Simulation summary

formula; symmetry; case; theory; remark; energy relative to the Amm2 order with 67% unlike pairs [meV/atom]
MgCd2Y3Au2Ag; Amm2; Amm2 order with 33% unlike pairs; HISS; doubtful: it includes the strain energy of another functional's geometry; 5.541
orthorhombic Ba2Mg4CoPt intermetallic; Amm2; Amm2 ordering, 44% unlike pairs; SOGGA11; doubtful: it includes the strain energy of another functional's geometry; -2.128